PET-OMat-S (machine-learned potential) run on Mo1 Nb3 W4 in P4/mmm, no. 123, neutral niobium vacancy (V_Nb) (site 2 of 2), 32-atom cell, from the pure elements finished: defect formation enthalpy ΔHf = 4.68 eV
AM05 run on Al1 Mn1 Si1 in I4mm, no. 107, bismuth-for-silicon substitution (Bi_Si), 1 in 16 (remark: doubtful: the moment doesn't fit the electron count, so bands are partly filled on this k-mesh) finished: net spin magnetization integrated over the cell = 0.840 μ_B, maximum site-projected spin moment = 0.124 μ_B
HSE06 run on Ni1 O6 Y2 Zn1 (11-20) in R-3, no. 148, 5.4 Å film finished: E_surf = 1.08 J/m^2
PBEsol run on In6 La1 Y2 in P6/mmm, no. 191, neutral yttrium self-interstitial (Y_i), 27-atom cell finished: electronic DOS in a window of about ±0.4 eV centered on the Fermi energy = 0.550 states/eV per atom
HSEsol run on Fe1 Mn1 S3 in P2_1/m, no. 11 finished: magnetic moment = 1.00 μB/atom
PBEsol run on Ca3 Se4 Sn1 (110) in P4/mmm, no. 123, 14.7 Å film finished: IP = 3.81 eV
evGW@r²SCAN run on Ag2 Ge1 Hg1 S3 Te1 in P1, no. 1 finished: theoretical VBM–CBM gap = 1.29 eV
SevenNet-l3i5 (machine-learned potential) run on La2 P2 Pt1 Rh1 (11-20) in P-6m2, no. 187, 8.3 Å film finished: E_surf = 1.11 J/m^2
PBEsol run on Ga2 S2 Te1 in I4_1md, no. 109, beryllium-for-gallium substitution (Be_Ga), 1 in 16 finished: energy of substitution = 0.61 eV
LDA run on HfPt2Cu, (100) film, about 8 Å thick ({110} on the underlying tetragonal axes) finished: electronic DOS in a window of about ±0.2 eV centered on the Fermi energy = 0.847 states/eV per atom
PBEsol+SOC run on Ge2 S3 Se1 in Cm, no. 8, phosphorus-for-sulfur substitution (P_S) (site 2 of 3), 16.7% P finished: net spin magnetization integrated over the cell = 0.999 μ_B, maximum site-projected spin moment = 0.295 μ_B, maximum on-site orbital magnetic moment (absolute value) = 0.004 μ_B
PBEsol run on Al1 Mg5 Pt6 in Immm, no. 71, iron-for-platinum substitution (Fe_Pt) (13-fold site), 1 in 12 finished: electronic DOS in a window of about ±0.4 eV centered on the Fermi energy = 0.327 states/eV per atom, DOS spin polarization near EF = -27.58 %, net spin magnetization integrated over the cell = 2.101 μ_B, maximum site-projected spin moment = 2.381 μ_B
r²SCAN run on S7 Se1 Sn3 Ti1 in R3m, no. 160, aluminum-for-tin substitution (Al_Sn), 1 in 6 finished: energy of substitution = -0.78 eV
LDA run on Al2 As3 Ga6 N5 in P1, no. 1, neutral aluminum vacancy (V_Al) (next to 2 N), 32-atom cell, from the pure elements (remark: doubtful: it includes the strain energy of another functional's geometry) finished: defect formation enthalpy ΔHf = 2.47 eV
HSE06 run on Ge4 La2 Rh3 Zn1 in P-4m2, no. 115 finished: electronic DOS in a window of about ±0.4 eV centered on the Fermi energy = 0.476 states/eV per atom
optB88-vdW run on MoN in P31c, Pt substituting for Mo (site 1 of 2), 1 in 24 finished: electronic DOS in a window of about ±0.4 eV centered on the Fermi energy = 0.384 states/eV per atom
PBEsol run on Au3 Na1 Te4 Ti1 in P-43m, no. 215 finished: E_form = -0.37 eV per atom
HSE06 run on Mo2 Se8 Ti1 W1 in Imm2, no. 44, neutral antisite molybdenum on the selenium sublattice (Mo_Se) (site 1 of 4), 24-atom cell, from the pure elements (remark: doubtful: it includes the strain energy of another functional's geometry) finished: defect formation enthalpy ΔHf = 3.74 eV
SevenNet-0 (machine-learned potential) run on Ir1 La3 Ni2 Zn3 (10-10) in P-62m, no. 189, 12.3 Å film finished: E_surf = 0.80 J/m^2
HSE06 run on Cd2 Se2 Te3 Zn3 (010) in Cm, no. 8, 6.4 Å film finished: theoretical VBM–CBM gap = 2.47 eV
HSE06 run on C1 N3 Zr4 (10-10) in P-3m1, no. 164, 13.8 Å film finished: electronic DOS in a window of about ±0.2 eV centered on the Fermi energy = 0.220 states/eV per atom
r²SCAN run on Mn1 Nb2 Ta2 in I4/mmm, no. 139 finished: electronic DOS in a window of about ±0.4 eV centered on the Fermi energy = 0.836 states/eV per atom
WC run on Ge2 Ru3 Ta1 (101) in P4/mmm, no. 123, 11.4 Å film finished: electronic DOS in a window of about ±0.2 eV centered on the Fermi energy = 0.533 states/eV per atom
WC run on Mn2Pd3AgAu5 in Cm (remark: doubtful: it includes the strain energy of another functional's geometry) finished: E_mix (ref. Mn2Pd3Au6 and Mn2Pd3Ag6, both C2/m) = -11.77 meV per atom